Calculated properties

We ran transition-state theory on optB88-vdW//r2SCAN+rVV10 on the reaction O-H* + Ru(tmm)(CO)3 → O-Ru(CO)3(tmm·H)* (Ru(tmm)(CO)3 = tricarbonyl(trimethylenemethane)ruthenium) at a full inhibitor layer of aniline (bound by aniline + OH* → C6H6N* + H2O; 2.3 per nm²), less one molecule per cell, on hydroxylated monoclinic ZrO2(-111), with 4.5 bridging OH per nm² (1.33 nm² cell, gas at 10 Pa) (remark: not checked against measurements; other bonds change too; with estimated vibrations) and found that its log10 of the surface reaction rate constant relative to the adsorbed state, k in s⁻¹, T = 250 °C is 0.4.
When the reaction 12 Al(CH3)2Cl(g) + ScBr3(g) → Al3Sc(s) + 6 Al(CH3)Cl2(g) + 3 AlBr(g) + 18 CH3(g) is calculated with r2SCAN+rVV10//rev-vdW-DF2 (remark: this method missed its lab check, putting depositions too far uphill), the ΔE$_{elec}$ of reaction is 35.14 eV, the reaction free energy ΔG(T = 200 °C, p$_i$ = 1 bar for each gas) is 24.97 eV, the reaction free energy ΔG(T = 300 °C, p$_i$ = 1 bar for each gas) is 23.20 eV and the reaction free energy ΔG(T = 400 °C, p$_i$ = 1 bar for each gas) is 21.44 eV.
We ran one-shot HSE06 on r2SCAN+rVV10 orbitals and geometries on a free-standing ($\bar{1}$11) slab of monoclinic (P21/c) HfO$_2$ with 5 cation layers (with 6 H2O taken up on each face per 44 Å² cell) (remark: not checked against measurements; some molecules are loosely bound and turn easily; sensitive to the arrangement of H; the k-mesh can miss a band edge) and found that its ionisation potential averaged over the two faces is 6.47 eV, its electron affinity χ (two-surface average) is 0.79 eV and its computed bandgap (counting any surface states) is 5.7 eV.
We ran HSE06 + transition-state theory with r2SCAN prefactors on interstitial H in amorphous In-Ga-O with an In/Ga atomic ratio of 1/1 (180-atom sample no. 7) (remark: a learned potential made the glass; the activation energy is too high, to judge by measurements) and found that its activation energy E$_a$ for diffusion of the defect with charge +1 between 100 and 400 °C is 1.64 eV and its log₁₀(D₀ / cm² s⁻¹) for charge state +1, 100–400 °C is -0.9.
When F$_{\mathrm{i}}$ in tantalum metal (Ta) (space group Im$\bar{3}$m, cubic) (most stable site, F next to 6 Ta) is calculated with DFT (r2SCAN), the energy quantum of the softest of the three localised fluorine vibrations with the host held fixed is 23 meV, the second-lowest of the three local vibrational mode energies of F (host atoms fixed) is 23 meV and the highest of the three localised-mode energies of fluorine (frozen host) is 70 meV.
We ran binary-encounter-Bethe (BEB) theory on Hartree-Fock orbitals with an ωB97M-V threshold on gaseous TeH(SMe) (name: hydrido(methanethiolato)tellurium) (remark: not checked against measurements) and found that its electron-impact ionisation rate coefficient for Maxwellian electrons at kT = 2 eV is 7.3e-16 m³/s, its electron-impact ionisation rate coefficient for Maxwellian electrons at kT = 3 eV is 4.7e-15 m³/s, its electron-impact ionisation rate coefficient for Maxwellian electrons at kT = 5 eV is 2.5e-14 m³/s and its electron-impact ionisation rate coefficient for Maxwellian electrons at kT = 10 eV is 1.1e-13 m³/s.
We ran r2SCAN+rVV10//rev-vdW-DF2 on the reaction Ta((CH3)3CN)(N(CH3)2)3* → Ta(CH3C(CH2)(CH3)N)(N(CH3)2)3* + H* on Al-terminated Al3Ta(110) (remark: this method puts whole depositions too far uphill) and found that its reaction energy for separately adsorbed reactants and products is 0.21 eV.
We ran ωB97X-D3(BJ) on gaseous AsBr2 (name: arsenic dibromide) and found that its As Hirshfeld charge is 0.20 e, its Hirshfeld (stockholder) charge of each Br atom is -0.10 e, its Hirshfeld spin population ρ$_{spin}$(As) is 0.79 and its Hirshfeld spin density on each bromine atom is 0.11.
We ran r2SCAN+rVV10 on the coincidence interface of NiAl(110) with two sheets of graphene (matched at 9:20 surface cells, rotated by 30°, graphene strained by 0.8% and -1.2%) (remark: not checked against measurements; an idealized interface) and found that its cleavage work within the NiAl film or substrate, leaving its interfacial layer attached is 4.08 J/m^2.
When GaN (wurtzite), Li content 12.5% and Zr content 25% of cation sites (stress-free, one quasi-random Ga30Zr12Li6N48 cell) is calculated with r2SCAN+rVV10, the mean Z*$_⊥$(N), perpendicular to c is -2.81 e and the mean Z*$_{33}$ of N (3 ∥ c) is -3.05 e.
We ran r2SCAN+rVV10//rev-vdW-DF2 on CH$_3$CO on Pt(111) (remark: the same calculation in rev-vdW-DF2 missed its lab check) and found that its energy of formation from CH$_4$(g), H$_2$O(g) and H$_2$(g) is 1.61 eV.
We ran HSE06 ΔSCF on r2SCAN geometries on an O atom (of a hydroxyl; neighbours Ga at 2.00 Å (which has 5 O), Zn at 2.04 Å (5 O), In at 2.31 Å (5 O); H at 0.972 Å; 0.97 Å from the defect) at interstitial H (charge -1; as a hydroxyl; nearest metals Ga at 2.3 Å, Ga at 2.4 Å, Zn at 2.4 Å, In at 2.6 Å and Zn at 2.7 Å) in InGaZnO$_4$ with an amorphous structure (remark: a learned potential made the glass; it may ionize in a larger cell; metals trap two of the electrons, and in HSE06 such forms are almost never as stable as charge +1; includes a lasting rearrangement of the glass; without the cell's charged background, about 0.2 eV higher per unit of positive charge) and found that its ΔE$_B$(O 1s) with respect to the pristine-film O average is 0.75 eV.
When the gas-phase ligand exchange WH2Cp2 + Al(CH3)2Cl → WHCp2Cl + AlH(CH3)2 is calculated with ωB97M-V//ωB97X-D3(BJ), the Eckart tunneling correction factor for the highest transition state at 100 °C is 1, the Eckart tunneling correction factor for the highest transition state at 200 °C is 1, the Eckart tunneling correction factor for the highest transition state at 300 °C is 1 and the Eckart tunneling correction factor for the highest transition state at 400 °C is 1.
We ran HSE06 on r2SCAN geometries on B interstitial at the perfect screw dislocation in silicon (Si) (space group Fd$\bar{3}$m, cubic) (Burgers vector 1/2⟨110⟩, line along ⟨110⟩, core structure: glide set, reconstructed with a double period, one defect per 15.4 Å of line) (remark: the same calculation in r2SCAN missed its lab check) and found that its defect–dislocation binding energy at midgap E$_F$, q = -1 at the core and q = +1 in the bulk, positive for attraction is 2.19 eV, its binding energy to the dislocation in charge state +1 (positive = attractive) is 1.65 eV and its binding energy to the dislocation in charge state -1 (positive = attractive) is 2.82 eV.
When the gas-phase ionizing electron–SiF$_2$(OSiH$_3$) collision yielding SiF$_2$ + SiH$_3$O⁺ + 2e (fragment ion rearranged) is calculated with ωB97M-V//ωB97X-D3(BJ) (remark: not checked against measurements), the thermochemical onset at 0 K is 9.53 eV.
When silicon carbide (SiC) (space group P6$_3$mc, hexagonal) (4H polytype, in compression along [0001], other stresses relaxed) is calculated with DFT (r2SCAN) (remark: past the first instability in r2SCAN), the transverse strain along [2$\bar{1}$$\bar{1}$0] at 24% compressive strain is 6.1 %, the transverse strain along [2$\bar{1}$$\bar{1}$0] at 26% compressive strain is 7.3 %, the transverse strain along [2$\bar{1}$$\bar{1}$0] at 28% compressive strain is 8.8 % and the transverse strain along [2$\bar{1}$$\bar{1}$0] at 30% compressive strain is 10.6 %.
When an In atom (bonded to 2 C, and to 2 Ni of the surface) of intact adsorbed InMe3 on bare NiSi(010), in the setting Pnma, whose b is the shortest axis (coverage 0.89 per nm²) is calculated with RPBE ΔSCF on r2SCAN+rVV10 geometries (remark: not checked against measurements; the thin slab distorts; the surface is metastable, as it has a lower form; partly dissociated, with a bond stretched by over 18%; at best metastable, as a reacted form is lower), the core-level In 3d5/2 binding-energy shift (relative to In bonded to 3 C in gaseous InMe3, after adding the adsorbate-free surface's work function) is -2.04 eV.
When MeOH adsorbed on amorphous SiO2 with 4.1 F per nm² (coverage 0.69 per nm², intact) is calculated with r2SCAN+rVV10 (remark: not checked against measurements; one small patch, and a learned potential made the glass; the surface is metastable, as it has a lower form), the adsorption energy E$_{ads}$ (negative = exothermic) is -0.48 eV.
We ran LAK on r2SCAN geometries on an In atom (bonded to 7 O at 2.11 to 2.64 Å) in amorphous In-Ga oxide (In:Ga = 2:1) (defect-free, quenched sample 2) (remark: such values missed their lab check, which had only other elements; a learned potential made the glass) and found that its nuclear quadrupole interaction constant C_Q(¹¹⁵In) is -174 MHz.
We ran transition-state theory on rev-vdW-DF2//r2SCAN+rVV10 on bis(ethylcyclopentadienyl)ruthenium adsorbed on a full inhibitor layer of acetic acid (bound by AcOH → C2H3O2* + ½ H2; 6.7 per nm²), less one molecule per cell, on bare Cu(111) surface (1.48 nm² cell) (remark: not checked against measurements; with estimated vibrations) and found that its decadic logarithm of the molecular desorption rate constant in s⁻¹ at 150 °C is 12.5.
When adsorbed BF + adsorbed H → adsorbed HF + adsorbed B over Mo(110) is calculated with r2SCAN+rVV10//rev-vdW-DF2 (remark: the same calculation in rev-vdW-DF2 missed its lab check; only an estimate, as no saddle converged), the E$_a$ relative to separately adsorbed reactants is 2.69 eV.
We ran r2SCAN+rVV10 on tetragonal (P42/nmc) Hf0.5Zr0.5O2 with Y on 6.25% of the cation sites, Ce on 3.12% of the cation sites and compensating vacancies on 1.56% of the O sites (stress-free, one quasi-random Zr15Hf14Y2CeO63 cell) and found that its shortest axis of the pseudocubic unit cell is 5.096 Å, its b$_{pc}$ (a$_{pc}$ ≤ b$_{pc}$ ≤ c$_{pc}$) is 5.112 Å and its max(a$_{pc}$, b$_{pc}$, c$_{pc}$) is 5.171 Å.
We ran DFT (r2SCAN) on CoSi2 (space group Fm-3m) (fluorite-type structure, under a constant hydrostatic pressure of 4 GPa, in tension along [111], other stresses relaxed, stress and strain counted from the hydrostatic state) (remark: the structure may change to another form before the highest stress) and found that its lateral strain ε$_{lat}$ normal to the plane containing the load axis and [1$\bar{1}$0] at 22.5% longitudinal tensile strain is -5.3 %.
We ran hybrid DFT (HSE06) on Al$_{\mathrm{Cd}}$ in wurtzite cadmium selenide (remark: this method missed its lab check) and found that its highest stable defect charge state is 1 e and its lowest thermodynamically stable charge state is 0.00 e.